Calculated properties

Task: estimate the PBEsol on r2SCAN geometries result for silver replacing titanium in N2TaTi [I41/amd] (an ordered alloy) (remark: not checked against measurements).
Answer: heat of solution of silver (references: bulk Ag and bulk Ti) 5.94 eV

Q: What does r2SCAN give for tantalum replacing tungsten in tungsten semicarbide (W2C) [P-31m] (rich limits set by the pure elements or spontaneous vacancies, ignoring other compounds) (remark: not checked against measurements)?
A: The Ta impurity formation energy in the W-rich limit, referenced to bulk Ta is -1.18 eV and the Ta impurity formation energy in the C-rich limit, referenced to bulk Ta is -1.22 eV.

Task: estimate the optB86b-vdW on r2SCAN geometries result for yttrium replacing niobium in niobium(IV) carbide (NbC) [Fm-3m] (rich limits set by the pure elements or spontaneous vacancies, ignoring other compounds) (remark: not checked against measurements).
Answer: Y impurity formation energy in the Nb-rich limit, referenced to bulk Y -0.50 eV and Y impurity formation energy in the C-rich limit, referenced to bulk Y -0.63 eV

Q: What does RPBE on r2SCAN geometries give for osmium replacing carbon in titanium monocarbide (TiC) [Fm-3m] (remark: not checked against measurements)?
A: The solution energy of Os relative to bulk Os and diamond is 6.62 eV.

Q: What does PBEsol on rescaled r2SCAN geometries give for iodine at an interstitial site in hafnium mononitride (HfN) [Fm-3m] (most stable site, I takes a site of N and pushes that atom out, I next to 6 Hf and 12 N, host N displaced off the lattice sites, I taken from I2 gas) (remark: not checked against measurements; the lowest interstitial has a host atom off its site, which may take a high barrier to reach; the small cell strains the interstitial, raising its energy)?
A: The dissolution energy neglecting zero-point vibrations is 13.93 eV and the heat of solution with the ZPE correction calculated in r2SCAN is 13.96 eV.

Q: What does RPBE on r2SCAN geometries give for iridium at a substitutional site in gold (Au) [Fm-3m] (remark: not checked against measurements)?
A: The solution energy of Ir relative to bulk Ir is 1.23 eV.

Task: estimate the PBEsol on r2SCAN geometries result for Ni_i in amorphous MgSiO3 (charge +3, Fermi level at mid-gap, mean over cells' lowest sites) (remark: not checked against measurements; a learned potential made the glass; charge or spin leaves the guest in some cells; an electronic state is unsure; the glass settled further in some cells; this method may prefer other sites).
Answer: solution energy relative to bulk Ni 5.31 eV and solution energy relative to a free nickel atom -0.15 eV

Task: estimate the PBEsol on r2SCAN geometries result for antimony at an interstitial site in N3Ta4 [I4/mmm] (vacancy-ordered rock-salt structure) (remark: not checked against measurements).
Answer: solution energy of Sb relative to bulk Sb 7.75 eV

Task: estimate the rev-vdW-DF2 on r2SCAN+rVV10 geometries result for one He atom in Y2Si2O7 in the amorphous state (at one cell's lowest site, centred 2.57 Å from the nearest atom of the undisturbed glass, closest contact He to O 2.59 Å) (remark: not checked against measurements; a learned potential made the glass).
Answer: E(host + dissolved gas) − E(host) − E(free gas) 0.07 eV

Q: What does PBEsol on r2SCAN geometries give for silicon replacing nickel in Al3Ni2 [P-3m1] (remark: not checked against measurements)?
A: The heat of solution of silicon (references: bulk Si and bulk Ni) is 1.63 eV.

Task: estimate the DD-PBE0 on r2SCAN geometries result for Rh_i in amorphous As2Se3 (charge 0, mean over cells' lowest sites) (remark: not checked against measurements; a learned potential made the glass; the guest binds to a flaw of the glass in some cells).
Answer: solution energy relative to a free rhodium atom -5.43 eV

Task: estimate the r2SCAN+rVV10 on r2SCAN geometries result for Ni_i in amorphous ZrO2 (charge +1, Fermi level at mid-gap, mean over cells' lowest sites) (remark: not checked against measurements; a learned potential made the glass).
Answer: solution energy relative to bulk Ni 0.27 eV and solution energy relative to a free nickel atom -4.58 eV

Q: What does DD-PBE0 on r2SCAN geometries give for a single Ti impurity in carbon-doped silicon oxide (SiCOH) with 25% CH2 bridging (charge +1, Fermi level at mid-gap, mean over cells' lowest sites) (remark: not checked against measurements; the glass is a bond-switching model)?
A: The solution energy relative to a free titanium atom is -2.91 eV.

Q: What does DD-PBE0 on r2SCAN geometries give for Ti interstitial in hydrogenated amorphous silicon nitride (a-SiN:H, 20 at.% H) (charge +1, Fermi level at mid-gap, mean over cells' lowest sites) (remark: not checked against measurements; the glass is a bond-switching model)?
A: The solution energy relative to a free titanium atom is -5.10 eV.

Task: estimate the DD-PBE0 on r2SCAN geometries result for an extra Ag atom in amorphous Si4O5N2 (charge +2, Fermi level at mid-gap, mean over cells' lowest sites) (remark: not checked against measurements; a learned potential made the glass; charge or spin leaves the guest in some cells).
Answer: solution energy relative to a free silver atom 2.01 eV

Task: estimate the r2SCAN result for I bound to the Si vacancy in titanium disilicide (TiSi2) [Cmcm] (the lowest of the inequivalent Si sites, I next to 4 Ti and 8 Si, including the vacancy's formation, I taken from I2 gas, removed Si referred to the pure element) (remark: not checked against measurements).
Answer: dissolution energy neglecting zero-point vibrations 4.23 eV and heat of solution with zero-point correction 4.26 eV

Task: estimate the r2SCAN result for an extra Ru atom in amorphous Sc2O3 (charge 0, mean over cells' lowest sites) (remark: not checked against measurements; a learned potential made the glass).
Answer: solution energy relative to bulk Ru 3.40 eV and solution energy relative to a free ruthenium atom -2.88 eV

Task: estimate the r2SCAN result for palladium replacing tantalum in AlCTa2 [P63/mmc] (remark: not checked against measurements).
Answer: heat of solution of palladium (references: bulk Pd and bulk Ta) 1.85 eV

Q: What does PBEsol on r2SCAN geometries give for rhenium replacing molybdenum in molybdenum phosphide (MoP) [P-6m2] (rich limits set by the pure elements or spontaneous vacancies, ignoring other compounds) (remark: not checked against measurements)?
A: The Re impurity formation energy in the Mo-rich limit, referenced to bulk Re is 0.88 eV and the Re impurity formation energy in the P-rich limit, referenced to bulk Re is -0.64 eV.

Task: estimate the RPBE on r2SCAN geometries result for lithium at an interstitial site in palladium silicide (Pd2Si) [P-62m] (remark: not checked against measurements).
Answer: solution energy of Li relative to bulk Li -0.39 eV

Q: What does r2SCAN give for iridium replacing aluminum in ruthenium aluminide (RuAl) [Pm-3m] (rich limits set by the pure elements or spontaneous vacancies, ignoring other compounds) (remark: not checked against measurements)?
A: The Ir impurity formation energy in the Ru-rich limit, referenced to bulk Ir is 0.63 eV and the Ir impurity formation energy in the Al-rich limit, referenced to bulk Ir is 2.06 eV.

Q: What does r2SCAN give for Fe on N's site in Ta4N5 [I4/m] (the lowest of the inequivalent sites) (remark: not checked against measurements)?
A: The heat of solution of iron (references: bulk Fe, N2) is 3.39 eV.

Task: estimate the PBEsol on rescaled r2SCAN geometries result for S bound to the Sc vacancy in AlSc [Pm-3m] (S next to 7 Sc and 3 Al, one Al atom moved from its own site to a site of Sc, including the vacancy's formation, S taken from H2S with release of H2, removed Sc referred to the pure element) (remark: not checked against measurements).
Answer: dissolution energy neglecting zero-point vibrations 0.23 eV and heat of solution with the ZPE correction calculated in r2SCAN 0.14 eV

Q: What does r2SCAN give for interstitial Mg in Nb2N [P-31m] (remark: not checked against measurements)?
A: The solution energy of Mg relative to bulk Mg is 6.59 eV.

Task: estimate the PBEsol on r2SCAN geometries result for Cr on Os's site in Os [P63/mmc] (remark: not checked against measurements).
Answer: solution energy of Cr relative to bulk Cr -0.22 eV

Q: What does RPBE on r2SCAN geometries give for tantalum at an interstitial site in molybdenum monocarbide (MoC) [P-6m2] (remark: not checked against measurements; it pushes an atom of Mo off its site)?
A: The solution energy of Ta relative to bulk Ta is 8.13 eV.

Q: What does r2SCAN give for gold at an interstitial site in niobium disilicide (NbSi2) [P6222] (remark: not checked against measurements)?
A: The solution energy of Au relative to bulk Au is 4.02 eV.

Task: estimate the r2SCAN result for Ar bound to the Al vacancy in titanium trialuminide (TiAl3) [I4/mmm] (the lowest of the inequivalent Al sites, Ar next to 4 Ti and 8 Al, including the vacancy's formation, Ar taken from Ar gas, removed Al referred to the pure element) (remark: not checked against measurements).
Answer: dissolution energy neglecting zero-point vibrations 6.29 eV and heat of solution with zero-point correction 6.33 eV

Q: What does r2SCAN give for silicon replacing aluminum in platinum dialuminide (PtAl2) [Fm-3m] (rich limits set by the pure elements or spontaneous vacancies, ignoring other compounds) (remark: not checked against measurements)?
A: The Si impurity formation energy in the Pt-rich limit, referenced to bulk Si is -0.96 eV and the Si impurity formation energy in the Al-rich limit, referenced to bulk Si is 0.49 eV.

Q: What does r2SCAN give for cadmium replacing carbon in AlCTi2 [P63/mmc] (remark: not checked against measurements)?
A: The solution energy of Cd relative to bulk Cd and diamond is 8.29 eV.

Task: estimate the optB86b-vdW on r2SCAN geometries result for bismuth replacing titanium in titanium mononitride (TiN) [Fm-3m] (remark: not checked against measurements).
Answer: heat of solution of bismuth (references: bulk Bi and bulk Ti) 9.52 eV

Task: estimate the r2SCAN result for ruthenium replacing rhodium in rhodium aluminide (RhAl) [Pm-3m] (rich limits set by the pure elements or spontaneous vacancies, ignoring other compounds) (remark: not checked against measurements).
Answer: Ru impurity formation energy in the Rh-rich limit, referenced to bulk Ru 0.10 eV and Ru impurity formation energy in the Al-rich limit, referenced to bulk Ru -1.68 eV